First-principles data

With rev-vdW-DF2, we obtain for the saddle point for P diffusing into stepped Ru(10$\bar{1}$5) (1.0 P nm⁻², linking the most stable surface site with the most stable site at a depth of 2.15–4.3 Å) a P height above the topmost atoms of the clean surface of -4.14 Å, a distance between P and the closest Ru atom of 2.11 Å and an AIM atomic charge q_P of 0.19 e. Calculations on subsurface interstitial P under the Si/Ti-terminated TiSi(210) surface (axes b < c < a, 1.0 P atoms/nm², most stable site 2.15 to 4.3 Å deep) with rev-vdW-DF2 (remark: metastable, as a structure with a displaced host atom lies over 1 eV lower) yield a P height above the topmost atoms of the clean surface of -4.04 Å, a distance between P and the closest Ti atom of 2.29 Å, a distance between P and the closest Si atom of 2.39 Å and an AIM atomic charge q_P of -1.47 e.